DFT results

Crystal  Space group  Case  Theory  Remark  Formation enthalpy [eV atom⁻¹]
In3AlN2As2  Pmm2, No. 25  -  OFR2  -  -0.2
Zr3Rh4Ni  P4/mmm, No. 123  -  PET-OMat-S (machine-learned potential)  -  -0.6
MnTiF6 (manganese(II) hexafluorotitanate)  R-3, No. 148  -  RPA@PBEsol  doubtful: it includes the strain energy of another functional's geometry  -3.2
Sn3Ge4Si3  Imm2, No. 44  -  HSE  -  0.1
Y3PtCd2  P-3m1, No. 164  -  r²SCAN  -  -0.7
TiPt2S6  P-31m  -  LDA  doubtful: it includes the strain energy of another functional's geometry  -0.7
GaAl2Sb3  P3m1, No. 156  ordered P3m1 structure with 33% unlike-atom pairs  GGA-PBEsol  -  -0.1
CaYCo2Ga  Imm2  -  GGA-PBEsol  -  -0.2
Cs6BiSbS6  R3m  -  LDA  -  -1.0
Zr6SiP2  P-62m, No. 189  -  HSE  -  -1.1
MoAu7  P-6m2, No. 187  -  r²SCAN  -  0.2
Zr3Ir4Ge4  Immm  -  PET-OMat-S (machine-learned potential)  -  -0.7
BaCaZr2O6  P4/mmm, No. 123  -  GGA-PBEsol  -  -3.3
SrPtGe2  R-3m, No. 166  -  GGA-PBEsol  -  -0.7
Hf3NiP  Cmcm, No. 63  -  LDA  doubtful: it includes the strain energy of another functional's geometry  -0.7
BaNb2O6 (barium metaniobate)  Pbcn, No. 60  -  r²SCAN  -  -3.1